Q: What does HSE06+D3 give for a 2D slab of YZnPS (space group R-3m) (1 layer)?
A: The ionization energy is 6.73 eV.

Q: What does PBEsol give for Co substituting for Cu in Cu2ZnGaTe4 (space group I-42m) (1 in 8)?
A: The density of states within about 0.4 eV of the Fermi level is 0.424 states/eV per atom, the spin polarisation near the Fermi level is -2.47 %, the net spin moment of the cell is 1.994 μB and the largest spin moment on one atom is 1.661 μB.

Q: What does PBEsol give for In substituting for Au in SrMgAu2Ge2 (space group C2/m) (1 in 8) (remark: doubtful)?
A: The substitution energy is 1.02 eV.

Task: estimate the HSE06 result for a Se_S center (next to 6 Hf) in HfZrCS (space group P-6m2) (1 in 8).
Answer: substitution energy 0.74 eV